{"compound": "gaseous B(OiPr)", "system": "name: isopropoxoboron", "method": "ωB97M-V//ωB97X-D3(BJ)", "B(2s) character of the hole left by vertical ionisation [%]": 66, "B(2p) character of the hole left by vertical ionisation [%]": 24, "rms radius of the hole orbital for vertical ionization [angstrom]": 1.3}
{"compound": "gaseous B(CF3)", "system": "name: (trifluoromethyl)boron", "method": "ωB97M-V//ωB97X-D3(BJ)", "B(2s) character of the hole left by vertical ionisation [%]": 41, "B(2p) character of the hole left by vertical ionisation [%]": 36, "F(2p) character of the hole left by vertical ionisation [%]": 8, "C(2p) character of the hole left by vertical ionisation [%]": 5, "fraction of the vertically ionized orbital outside the occupied free-atom shells [%]": 7, "rms radius of the hole orbital for vertical ionization [angstrom]": 1.4}
{"compound": "gaseous BCl", "system": "name: boron monochloride", "method": "ωB97M-V//ωB97X-D3(BJ)", "B(2s) character of the hole left by vertical ionisation [%]": 62, "B(2p) character of the hole left by vertical ionisation [%]": 22, "Cl(3p) character of the hole left by vertical ionisation [%]": 12, "fraction of the vertically ionized orbital outside the occupied free-atom shells [%]": 5, "rms radius of the hole orbital for vertical ionization [angstrom]": 1.4}
{"compound": "gaseous BCl(OMe)", "system": "name: chloro(methoxo)boron", "method": "ωB97M-V//ωB97X-D3(BJ)", "B(2s) character of the hole left by vertical ionisation [%]": 33, "B(2p) character of the hole left by vertical ionisation [%]": 32, "Cl(3p) character of the hole left by vertical ionisation [%]": 16, "O(2p) character of the hole left by vertical ionisation [%]": 9, "fraction of the vertically ionized orbital outside the occupied free-atom shells [%]": 10, "rms radius of the hole orbital for vertical ionization [angstrom]": 1.5}
{"compound": "gaseous BF(NH3)", "system": "name: amminefluoroboron", "method": "ωB97M-V//ωB97X-D3(BJ)", "B(2s) character of the hole left by vertical ionisation [%]": 50, "N(2p) character of the hole left by vertical ionisation [%]": 26, "B(2p) character of the hole left by vertical ionisation [%]": 14, "rms radius of the hole orbital for vertical ionization [angstrom]": 1.8}
{"compound": "gaseous BMe(OH2)", "system": "name: aqua(methyl)boron", "method": "ωB97M-V//ωB97X-D3(BJ)", "B(2s) character of the hole left by vertical ionisation [%]": 40, "B(2p) character of the hole left by vertical ionisation [%]": 36, "C(2p) character of the hole left by vertical ionisation [%]": 7, "O(2p) character of the hole left by vertical ionisation [%]": 6, "H(1s) character of the hole left by vertical ionisation [%]": 4, "fraction of the vertically ionized orbital outside the occupied free-atom shells [%]": 5}